Calculated properties

crystal; space group; functional; result
Au1 Nb3 Ta4; Pmmm, No. 47; r2SCAN meta-GGA; states at Fermi level with spin-orbit coupling 0.84 per eV per atom
B1 Ca2 Ir2 Si2; C2/m, No. 12; r2SCAN meta-GGA; "states at Fermi level with spin-orbit coupling 0.22 per eV per atom; cohesive energy with spin-orbit coupling 5.49 eV/atom"
SrAg2Sn2; I4/mmm; r2SCAN meta-GGA; states at Fermi level with spin-orbit coupling 0.40 per eV per atom
Pd4 Sn4 Y3; Immm, No. 71; r2SCAN meta-GGA; states at Fermi level with spin-orbit coupling 0.44 per eV per atom
Ba2 N2 Pt1 Rh1; Pmmm, No. 47; r2SCAN meta-GGA; states at Fermi level with spin-orbit coupling 0.31 per eV per atom
Al1 N1 Ta1 Ti1; P-6m2, No. 187; r2SCAN meta-GGA; "states at Fermi level with spin-orbit coupling 0.38 per eV per atom; cohesive energy with spin-orbit coupling 6.17 eV/atom"
HfNi2Zn3; P6/mmm; r2SCAN meta-GGA; "states at Fermi level with spin-orbit coupling 0.69 per eV per atom; cohesive energy with spin-orbit coupling 3.58 eV/atom"
Pd2Au3In2; C2/m; r2SCAN meta-GGA; states at Fermi level with spin-orbit coupling 0.29 per eV per atom